metal-ferroelectric-metal stack of (111)-oriented Pca2_1 HfO2 and Al(111) electrodes at zero bias, 6 cation planes thick, fcc Al strained to fit the film, abrupt single-domain model, polarization counted from cubic fluorite / TASK on r2SCAN+rVV10 geometries (remark: the same calculation in r2SCAN+rVV10 missed its lab check; includes any change in the interface's bonding) / change in the electron barrier on polarization switching (pointing away from the electrode minus toward it): -0.22 eV